When the scandium oxide Sc<sub>3</sub>O (space group P6<sub>3</sub>/mcm, No. 193) is calculated with r2SCAN meta-GGA, the minimum Sc–O interatomic distance is 2.22 Å.